Computed values

r²SCAN run on Al3AuCdNiPd3 (space group Amm2) finished: energy of formation = -0.68 eV/atom
r²SCAN run on CaPbAlTaO6 (space group R3) finished: energy of formation = -2.87 eV/atom
r2SCAN+rVV10 run on Cd14SnTe16 (001) surface (space group I-42m) finished: surface energy = 0.45 J/m2
the study of a defect (r2SCAN, against HSE06's band edges) run on BaNa2Te2 (space group P-3m1), Sb replacing Te finished: defect's formation energy in mid-gap, under the growth that favours it = 0.60 eV